Simulation summary

A freestanding sheet of Mo1 S1 Te1 was studied in r2SCAN (remark: doubtful), where its electron affinity equals 4.97 eV.
A sheet of WSSe (R3m) (3 layers) was studied in HSE06@PBE (remark: doubtful), where its electron affinity equals 4.81 eV.
an orthorhombic O2 Rb2 Sn1(100) slab (P212121) (5.9-Å-thick slab) was studied in r2SCAN+D3(BJ), where its electron affinity equals 0.64 eV.
Within PBE+D3(BJ), a freestanding sheet of rhombohedral Sb2 Se2 Te1 (R3m) (2 ML) (remark: doubtful) is found to have an electron affinity of 4.22 eV.